BEEF-vdW predicts that a neutral Ag-on-Cu antisite defect (Ag_{Cu}) in AgCu2 (space group I4/mmm, no. 139) (27 atoms per supercell) has a DOS within ~0.4 eV of E_F of 0.276 states/eV per atom.
LDA gives Hf-site Sc (Sc_{Hf}) (6-fold site) in Ti2Ni-type Hf2Rh (1-in-16 replacement) a DOS within ~0.4 eV of E_F of 0.941 states/eV per atom.
r²SCAN gives La-site Ca (Ca_{La}) (8-fold site) in La5CuBi3 (space group P6_3/mcm, no. 193) (1-in-20 replacement) (remark: doubtful: the cells may differ in a second way, such as a distortion that only some of them made, so their differences needn't come from the stated change) a DOS within ~0.4 eV of E_F of 0.951 states/eV per atom.
r²SCAN gives Zr3Ti4NiSi8 (space group Pm) (remark: doubtful: the average over energy may be far from the value at the Fermi level itself, and can even change the other way) a DOS within ~0.4 eV of E_F of 0.446 states/eV per atom.
r²SCAN predicts that β-Mn-type Mo3Al2C has a DOS within ~0.4 eV of E_F of 0.629 states/eV per atom.
rVV10 gives Mg6In8Ga (space group R-3, no. 148) a DOS within ~0.4 eV of E_F of 0.405 states/eV per atom.
PBEsol gives Mg substituting for Ag in SrScAg2 (space group P4/mmm) (1 in 16) a DOS within ~0.4 eV of E_F of 0.801 states/eV per atom.
PBEsol predicts that UCo4B (space group P6/mmm) (remark: doubtful) has a DOS within ~0.4 eV of E_F of 1.220 states/eV per atom, a DOS spin polarization near E_F of -31.70 % and a max. atomic spin moment m_s of 1.085 Bohr magnetons.
r²SCAN gives Pt8CuAg (space group P4/m) a DOS within ~0.4 eV of E_F of 1.054 states/eV per atom, a G_VRH of 57.93 GPa, a Hill-averaged Young's modulus of 160.7 GPa, a mixing energy relative to Pt4Cu and Pt4Ag in the I4/m structure of 0.041 meV atom⁻¹, a polycrystalline Poisson's ratio ν (Hill average) of 0.387 and a longitudinal acoustic velocity (polycrystalline average) of 4.066 km s⁻¹.
HISS predicts that Zr substituting for Pt in 1T-PtSe2 (space group P-3m1) (1 in 9) has a DOS within ~0.4 eV of E_F of 0.081 states/eV per atom.
r²SCAN predicts that Ag19AuSn8 (space group P1, no. 1) has a DOS within ~0.4 eV of E_F of 0.295 states/eV per atom.
MS-B86bl gives HfWTi2O8 (space group Cmmm, no. 65) a DOS within ~0.4 eV of E_F of 0.522 states/eV per atom.
PBEsol predicts that a neutral Cu-site vacancy (V_{Cu}) in L12 PtCu3 (32 atoms per supercell) has a DOS within ~0.4 eV of E_F of 0.529 states/eV per atom.
TASK gives Ti-site Au (Au_{Ti}) in TiPd2 (space group I4/mmm, no. 139) (20% Au-doped) a DOS within ~0.4 eV of E_F of 0.565 states/eV per atom.
r²SCAN predicts that a neutral Te-site vacancy (v_{Te}) (next to 2 Cr, 1 In and 1 V) in InCr3VTe8 (space group R3m, no. 160) (26 atoms per supercell) has a DOS within ~0.4 eV of E_F of 0.356 states/eV per atom, a DOS spin polarization near E_F of 54.17 %, a total magnetic moment per cell of 20.15 Bohr magnetons and a max. atomic spin moment m_s of 3.367 Bohr magnetons.
LDA predicts that Ni3CuAl6 (space group P3m1) has a DOS within ~0.4 eV of E_F of 0.224 states/eV per atom.
LDA predicts that Tl-site In (In_{Tl}) in Li5Tl2 (space group R-3m, no. 166) (1-in-8 replacement) has a DOS within ~0.4 eV of E_F of 0.355 states/eV per atom.
HSE06 gives a neutral Ga-site vacancy (V_{Ga}) in MgLaNi2Ga2 (space group P-3m1, no. 164) (24 atoms per supercell) a DOS within ~0.4 eV of E_F of 0.499 states/eV per atom.
MS1 gives Ni-site Co (Co_{Ni}) in NiHfP2 (space group P4/nmm, no. 129) (1-in-8 replacement) a DOS within ~0.4 eV of E_F of 0.351 states/eV per atom, a DOS spin polarization near E_F of -13.65 %, a total magnetic moment per cell of 2.146 Bohr magnetons and a max. atomic spin moment m_s of 1.290 Bohr magnetons.
rVV10 gives a neutral Te-on-Se antisite defect (Te_{Se}) (site 4 of 9) in HfPt4Se9Te (space group P3m1, no. 156) (45 atoms per supercell) a DOS within ~0.4 eV of E_F of 0.301 states/eV per atom.
TASK gives ZrRh6Ge4 (space group P-6m2, no. 187) a DOS within ~0.4 eV of E_F of 0.416 states/eV per atom.
PBEsol predicts that Fe-site Ni (Ni_{Fe}) in Nb2Fe3Co (space group R-3m, no. 166) (1-in-12 replacement) has a DOS within ~0.4 eV of E_F of 1.314 states/eV per atom, a DOS spin polarization near E_F of -1.23 % and a max. atomic spin moment m_s of 1.171 Bohr magnetons.
r²SCAN+SOC predicts that a neutral Pt vacancy in WPt4Cu3 (space group C2/m) (32-atom cell) has a DOS within ~0.4 eV of E_F of 0.528 states/eV per atom.
PBEsol predicts that Ag-site Bi (Bi_{Ag}) in RhAgF6 (space group R-3, no. 148) (1-in-4 replacement) has a DOS within ~0.4 eV of E_F of 0.628 states/eV per atom, a DOS spin polarization near E_F of -44.78 %, a total magnetic moment per cell of 5.993 Bohr magnetons and a max. atomic spin moment m_s of 0.794 Bohr magnetons.
PBEsol predicts that Cu-site Pd (Pd_{Cu}) (6-fold site) in ScCu5 (space group P6/mmm, no. 191) (3.33% Pd-doped) has a DOS within ~0.4 eV of E_F of 0.555 states/eV per atom.
HSE06 predicts that Y8PtSe3S4 (space group R-3m, no. 166) has a DOS within ~0.4 eV of E_F of 0.395 states/eV per atom.
MS0 gives Pd-site Co (Co_{Pd}) (4-fold site) in Pd2Si (space group P31m, no. 157) (1-in-18 replacement) a DOS within ~0.4 eV of E_F of 0.288 states/eV per atom.
rVV10 gives Au (space group R-3m, no. 166) a DOS within ~0.4 eV of E_F of 0.294 states/eV per atom.
r²SCAN predicts that Ta substituting for Sc in ScTe (space group P63/mmc) (1 in 16) has a DOS within ~0.4 eV of E_F of 0.676 states/eV per atom.
r²SCAN+SOC predicts that MgPd2Cu (space group P4/mmm, no. 123) has a DOS within ~0.4 eV of E_F of 0.249 states/eV per atom.
HSE06 predicts that a neutral Zn-on-Sc antisite defect (Zn_{Sc}) in ordered Mg0.5Zn0.5Sc (space group P4/mmm, no. 123) (32 atoms per supercell) has a DOS within ~0.4 eV of E_F of 0.633 states/eV per atom.
LDA predicts that Ge-site B (B_{Ge}) in Cu2GeS3 (space group Imm2, no. 44) (1-in-5 replacement) has a DOS within ~0.4 eV of E_F of 0.222 states/eV per atom.